Relaxed structures from a DFT study of the etch step (*Ge)GeF3 + F(g) → *Ge• + GeF4(g) (F• breaking the last Ge-Ge back bond; once the site has reacted with 2 F2) on Ge(111), with one F on each top Ge atom

They can include metastable forms and reference structures, such as a clean host or a free molecule. Learned potentials proposed many of the starting structures, and made any amorphous part.

A slab (F14Ge54H9), relaxed in r2SCAN+rVV10 with the first 27 atoms held:
77
Lattice="11.9997 0 0 -5.9999 10.3921 0 0 0 27.5" pbc="T T F"
H 0 0 6
H 4 0 6
H 8 0 6
H -2 3.464 6
H 2 3.464 6
H 6 3.464 6
H -4 6.928 6
H 0 6.928 6
H 4 6.928 6
Ge 0 0 7.541
Ge 4 0 7.541
Ge 8 0 7.541
Ge -2 3.464 7.541
Ge 2 3.464 7.541
Ge 6 3.464 7.541
Ge -4 6.928 7.541
Ge 0 6.928 7.541
Ge 4 6.928 7.541
Ge 0 2.309 8.358
Ge 4 2.309 8.358
Ge 8 2.309 8.358
Ge -2 5.773 8.358
Ge 2 5.773 8.358
Ge 6 5.773 8.358
Ge -4 9.237 8.358
Ge 0 9.237 8.358
Ge 4 9.237 8.358
Ge 4.013 2.24 10.746
Ge -0.002 2.311 10.792
Ge 8.022 2.299 10.793
Ge -2.008 5.777 10.795
Ge 2.006 5.757 10.806
Ge 5.993 5.79 10.794
Ge -4.005 9.239 10.766
Ge 0.054 9.18 10.82
Ge 4.041 9.198 10.821
Ge 3.998 4.53 11.517
Ge 6.016 1.124 11.6
Ge 1.993 1.165 11.606
Ge 7.972 4.623 11.617
Ge -2.024 8.109 11.601
Ge 9.998 1.146 11.661
Ge -0.02 4.631 11.655
Ge 6.054 8.094 11.7
Ge 2.04 8.041 11.774
F 4.158 8.792 13.661
F 4.506 6.29 13.847
Ge 4.082 4.522 13.943
Ge 6.009 1.125 14.031
Ge 2.08 1.521 14.01
Ge -2.226 8.165 14.02
Ge 10.007 1.233 14.114
Ge 7.947 4.697 14.056
Ge -0.094 4.765 14.1
Ge 5.909 8.421 14.215
Ge 1.947 8.095 14.303
Ge 3.906 0.114 14.755
Ge 6.035 3.409 14.819
Ge 9.927 3.556 14.831
Ge 7.992 0.065 14.888
Ge 0.155 0.359 14.871
Ge 7.785 6.985 14.912
Ge -0.236 7.097 14.864
Ge 1.979 3.846 14.976
F 4.905 8.089 15.866
Ge 3.259 7.002 16.111
F 1.926 5.691 16.207
F 4.397 5.69 16.311
F 3.943 0.054 16.485
F 6.053 3.34 16.543
F 7.914 0.234 16.609
F 0.198 0.449 16.599
F 2.06 3.159 16.56
F 9.932 3.559 16.562
F -3.934 6.855 16.613
F -0.471 7.066 16.58
F 2.975 7.698 17.633

A slab (F10Ge53H9, net moment 1 μB), relaxed in r2SCAN+rVV10 with the first 27 atoms held:
72
Lattice="11.9997 0 0 -5.9999 10.3921 0 0 0 27.5" pbc="T T F"
H 0 0 6
H 4 0 6
H 8 0 6
H -2 3.464 6
H 2 3.464 6
H 6 3.464 6
H -4 6.928 6
H 0 6.928 6
H 4 6.928 6
Ge 0 0 7.541
Ge 4 0 7.541
Ge 8 0 7.541
Ge -2 3.464 7.541
Ge 2 3.464 7.541
Ge 6 3.464 7.541
Ge -4 6.928 7.541
Ge 0 6.928 7.541
Ge 4 6.928 7.541
Ge 0 2.309 8.358
Ge 4 2.309 8.358
Ge 8 2.309 8.358
Ge -2 5.773 8.358
Ge 2 5.773 8.358
Ge 6 5.773 8.358
Ge -4 9.237 8.358
Ge 0 9.237 8.358
Ge 4 9.237 8.358
Ge 0.008 2.324 10.79
Ge 4.029 2.256 10.759
Ge 8.012 2.314 10.796
Ge -2.011 5.782 10.798
Ge 2.001 5.773 10.789
Ge 5.993 5.788 10.806
Ge -4.039 9.235 10.814
Ge 0.003 9.213 10.797
Ge 3.98 9.246 10.802
Ge 4.002 4.556 11.513
Ge 6.037 1.124 11.614
Ge 2.017 1.173 11.596
Ge 10.017 1.167 11.618
Ge -0.001 4.632 11.61
Ge 7.991 4.625 11.624
Ge -2.023 8.094 11.616
Ge 2.007 8.065 11.655
Ge 5.952 8.093 11.691
Ge 4.146 4.461 13.925
Ge 2.176 1.397 14.023
Ge 6.136 1.022 14.059
Ge 10.071 1.193 14.065
Ge 7.987 4.636 14.078
Ge -0.035 4.695 14.058
Ge 2.072 7.972 14.106
Ge -2.096 8.117 14.063
F 4.678 6.139 14.179
Ge 6.076 8.354 14.169
Ge 4.045 0.039 14.792
Ge 0.203 0.292 14.807
Ge 6.093 3.314 14.805
Ge -2.002 3.497 14.817
Ge 2.037 3.701 14.831
Ge -0.052 7.002 14.8
Ge 2.165 10.282 14.822
Ge 7.924 6.928 14.893
F 4.552 8.335 15.101
F 4.01 0.046 16.527
F 0.187 0.325 16.542
F 5.998 3.38 16.537
F -0.097 6.954 16.536
F -1.993 3.489 16.551
F 2.054 3.629 16.561
F -3.957 6.881 16.62
F 2.097 10.375 16.552
